First-principles data

GGA-PBE predicts that AuIr6Fe [P4/mmm] has a N(E) within ~0.2 eV of EF of 1.297 states/eV per atom, a spin polarisation in the vicinity of the Fermi level of 29.16 % and a largest local magnetic moment (spin contribution) of 2.618 Bohr magnetons.
GGA-PBEsol gives ScMg [Pm-3m] (same cell size and shape as MgAg) a N(E) within ~0.2 eV of EF of 1.119 states/eV per atom, a ⟨vF⟩ of 3.071 10⁵ m/s, a VRH shear modulus G of 35.37 GPa, an isotropic Young's modulus in the Voigt–Reuss–Hill (VRH) scheme of 95.96 GPa, an elastic stiffness c11 of 125.7 GPa and an elastic stiffness c12 of 104.5 GPa.
GGA-PBE gives BeCo2Ti [Fm-3m] (biaxial ε∥ = +2.25%, (110) plane) (remark: doubtful) a N(E) within ~0.2 eV of EF of 0.177 states/eV per atom.
RPBE gives Ti6GaAs [P-6m2] (+2% biaxial strain in the (0001) plane, other dimensions held) a N(E) within ~0.2 eV of EF of 0.919 states/eV per atom.